First-principles data

r2SCAN+rVV10 with HSE06 band edges run on ZnMgSe₂ (P4̄m2), Cd atom occupying a Zn lattice site (Cd_Zn), chemically ordered alloy, growth conditions giving the lowest formation energy, Δμ(Cd) = 0 eV, Δμ(Zn) = -0.2 eV with respect to elemental Cd and Zn (remark: not checked against measurements) finished: formation energy with Fermi level at valence band top (charge +2) = 0.76 eV, formation energy with Fermi level at valence band top (charge 0) = -0.03 eV, formation energy with Fermi level in mid gap = -0.03 eV
r2SCAN+rVV10 with HSE06 band edges run on trigonal Te, Pd in an interstitial position (Pdᵢ), under the most favourable growth conditions for the dopant, Δμ_Pd = -1.04 eV relative to the elemental phase (remark: an unsure finite-size correction; a lower state may be missing; not checked against measurements) finished: formation energy with Fermi level at valence band top (charge +2) = 1.11 eV, formation energy with Fermi level at valence band top (charge +1) = 1.43 eV, formation energy with Fermi level at valence band top (charge 0) = 1.30 eV, formation energy with Fermi level in mid gap = 1.30 eV
r2SCAN with HSE06 band edges run on AlGa₇As₈ (F4̄3m), Ti atom occupying an Al lattice site (Ti_Al), chemically ordered alloy, growth conditions giving the lowest formation energy, Δμ(Ti) = -2.13 eV, Δμ(Al) = -1.25 eV with respect to elemental Ti and Al (remark: not checked against measurements) finished: formation energy with Fermi level at valence band top (charge +1) = 1.09 eV, formation energy with Fermi level at valence band top (charge 0) = 1.71 eV, formation energy with Fermi level at valence band top (charge -1) = 2.96 eV, formation energy with Fermi level in mid gap = 1.71 eV
r2SCAN with HSE06 band edges run on B-Ta₂O₅ (C2/c), Pd atom occupying a Ta lattice site (Pd_Ta), at the chemical-potential limit giving the lowest formation energy, Δμ(Pd) = -0.08 eV, Δμ(Ta) = -8.07 eV (elemental references) (remark: not converged with the cell's size; not checked against measurements) finished: formation energy with Fermi level at valence band top (charge +2) = 1.75 eV